Computed values

[DD-PBE0 on HSE06 geometries] ferroelectric orthorhombic HfO2, F_O–Si_Hf pair, charge 0, spin 1/2, on the O site with 3 Hf at a mean 2.10 Å, about C1 symmetry, nucleus: F with 2 Hf at 2.07 to 2.17 Å, part of the defect, 2.63 Å from the atom with the most spin (remark: this charge is never the stable one; the electron may be partly the host's own): isotropic ¹⁹F hyperfine coupling a = 241 MHz, axial ¹⁹F hyperfine coupling b (A∥ = a + 2b) = 29.3 MHz, net spin on the atom (in its Voronoi cell) = 0.040 electrons